DFT results

[DFT-LDA] orthorhombic AlInCu (No. 46): density of states within about 0.4 eV of the Fermi level = 0.347 states/eV per atom
[HSE06 hybrid DFT] YFBr2, neutral Y vacancy (V_Y) in a sheet, 36-atom simulation cell: ionization potential = 6.97 eV
[HSE06 hybrid DFT] galena (PbS): theoretical widest gap near the Fermi level = 0.759 eV, theoretical gap between filled and empty levels = 0.759 eV [experiment: band gap 0.41 eV (cubic, 298 K)]
[r2SCAN meta-GGA] rhombohedral Bi8Pd3Pt (No. 148), neutral Pt-on-Bi antisite defect (Pt_Bi) (next to 1 Bi and 3 Pd), 24-atom simulation cell: mean outward shift of the defect site's first shell of neighbours = -0.139 Å, largest shift of a host atom = 0.450 Å